Calculated properties

Compound	Symmetry	Case	Functional	Remark	Result
BaMg₂FeH₈ (barium magnesium iron hydride)	No. 164	(101̄0) surface plane, film 7.8 angstroms in thickness	HISS	-	theoretical band gap Eg 4.56 eV
Zr₅P₂Se₄	No. 12	neutral phosphorus antisite on the selenium site (6-fold site), 33-atom supercell	DFT (r2SCAN)	-	electronic density of states near the Fermi level (within about 0.4 eV) 0.358 states/eV per atom
TaCuAl₂ intermetallic	No. 123	neutral aluminum antisite on the copper site, relative to the pure elements, supercell of 32 atoms	hybrid DFT (HSE06)	doubtful: it includes the strain energy of another functional's geometry	E_f 0.17 eV
Cs3Bi3S3Te2Se	Cm	-	DFT (r2SCAN)	doubtful	hole conductivity effective mass (directional harmonic mean) 0.889 m_0
RbHSeO₄	No. 1	fluorine incorporated on the oxygen sublattice (site 5 of 12), dopant: F, 4.17%	DFT (r2SCAN)	-	total spin magnetic moment of the cell 1 μ_B; maximum spin magnetic moment on a single atom 0.233 μ_B
CaCoTeO₅	No. 15	-	DFT (r2SCAN)	-	maximum spin magnetic moment on a single atom 2.498 μ_B
Hf₂Pt₂InBi intermetallic	No. 122	neutral bismuth antisite on the platinum site, 24-atom supercell	TASK	-	theoretical widest gap in the density of states around EF 0.241 eV; theoretical occupied-unoccupied gap 0.000 eV
PtCu3	Pm-3m	Sb substituting for Cu, 1 in 24	mTASK	-	electronic density of states near the Fermi level (within about 0.4 eV) 0.272 states/eV per atom
MgBi₂F₁₂ (magnesium bismuth fluoride)	No. 2	-	DFT (LDA)	-	theoretical lowest direct bandgap 2.503 eV
Cs₂AgAuTe₂ (cesium silver gold telluride)	No. 187	(112̄0) surface plane, film 7.1 angstroms in thickness	PET-MAD-S 1.6 (machine-learned potential)	-	γ_surf 0.21 J/m2
Mg₃V₂O₈ (magnesium vanadium oxide)	No. 64	cobalt incorporated on the magnesium sublattice (site 1 of 2), 1/6 substitution	DFT (r2SCAN)	-	cell length a 6.020 Å; lattice parameter b 11.44 Å; length of lattice vector c 8.284 Å; ⟨dNN⟩ (dopant site, 6-fold coordination) 2.080 Å; volume change per atom -0.260 %
Ba₂Ca₂SbBiS	No. 107	-	SevenNet-0 (machine-learned potential)	-	bulk modulus 29 GPa
NaGeSb	No. 186	tin incorporated on the antimony sublattice, 1/8 substitution	DFT (r2SCAN)	-	cell length a 4.076 Å; length of lattice vector c 11.52 Å; ⟨dNN⟩ (dopant site, 3-fold coordination) 2.699 Å; volume change per atom -0.650 %
MgSc2CSb	P2/m	Si substituting for C, 1 in 6	OFR2	doubtful: it includes the strain energy of another functional's geometry	substitution energy 2.35 eV
CaAuBi₂ intermetallic	No. 129	-	DFT (LDA)	doubtful: it includes the strain energy of another functional's geometry	enthalpy of formation -0.50 eV/atom
MgCu2SnSe4	P-42m	I substituting for Se, 12.5% I	r²SCAN+SOC	-	electronic density of states near the Fermi level (within about 0.4 eV) 0.183 states/eV per atom
Pt₄Ni₃Sn intermetallic	No. 139	(100) surface plane, film 7.8 angstroms in thickness	AM05	doubtful: it includes the strain energy of another functional's geometry	γ_surf 2.21 J/m2
Ir₈Rh₂Co intermetallic	No. 12	(001) surface plane, film 11.6 angstroms in thickness	MACE-MPA-0 (machine-learned potential)	-	γ_surf 2.88 J/m2
TlInAl2Po4	I422	-	r²SCAN0	doubtful: it includes the strain energy of another functional's geometry	TlAlPo₂–InAlPo₂ mixing energy (I4/mcm endmembers as reference) 1.182 meV/atom
Ti₂Sn₃S₆Se₄	No. 156	neutral sulfur-site vacancy (site 2 of 6), 45-atom supercell	PBEsol0	-	theoretical widest gap in the density of states around EF 0.540 eV; theoretical occupied-unoccupied gap 0.432 eV; maximum spin magnetic moment on a single atom 0.588 μ_B
Hf5ZrZn2O2	Amm2	-	hybrid DFT (HSE06)	-	theoretical band gap Eg 0.00 eV
W₂MoSi₅C₈	No. 160	nitrogen incorporated on the carbon sublattice (site 7 of 8), dopant: N, 3.12%	DFT (r2SCAN)	-	electronic density of states near the Fermi level (within about 0.4 eV) 0.324 states/eV per atom
Sb4SSeTe4	R3m	neutral Te vacancy (site 3 of 4), 40-atom cell	HSE06+D3(BJ)	-	theoretical widest gap in the density of states around EF 0.295 eV; theoretical occupied-unoccupied gap 0.295 eV
Hf2MoSi2	P4/mbm	(100) surface, 9.9 Å film	DFT (PBEsol)	-	γ_surf 2.76 J/m2
TiAu₂ intermetallic	No. 139	(101) surface plane, film 9.5 angstroms in thickness	HISS	-	net spin moment 0.49 Bohr magnetons per atom
Ga₂AlTe₃ (gallium aluminum telluride)	No. 12	neutral tellurium-site vacancy (next to 3 Ga), relative to the pure elements, supercell of 36 atoms	HSE06+D3(BJ)	doubtful: it includes the strain energy of another functional's geometry	E_f 3.00 eV
Sn₂SiTe₂SeS	No. 8	-	PET-OMat-S (machine-learned potential)	-	enthalpy of formation -0.27 eV/atom
Ag₂HPS₄	No. 1	-	DFT (r2SCAN)	-	hole conductivity effective mass (directional harmonic mean) 1.259 m_0; G_VRH 11.12 GPa; Young's modulus E in the Hill approximation 29.47 GPa; Hill-averaged Poisson ratio 0.325; polycrystalline longitudinal sound velocity 3.300 km s⁻¹; polycrystalline transverse sound velocity 1.682 km s⁻¹
Sb₆S₂Te₇	No. 2	neutral antimony-site vacancy (next to 2 S and 4 Te), relative to the pure elements, supercell of 30 atoms	HSE06+D3(BJ)	doubtful: it includes the strain energy of another functional's geometry	E_f 1.77 eV
Ca₃WN₃ (calcium tungsten nitride)	No. 176	(0001) surface plane, film 12.5 angstroms in thickness	N12	-	electron work function 2.47 eV
Cs₂SnCl₄I₂	No. 139	-	PET-OMAD-S (machine-learned potential)	-	volume per atom 34.9 A^3/atom
Mo₂ReS₅Te	No. 8	bismuth incorporated on the tellurium sublattice, 1/4 substitution	r²SCAN+D3(BJ)	-	substitution energy -0.02 eV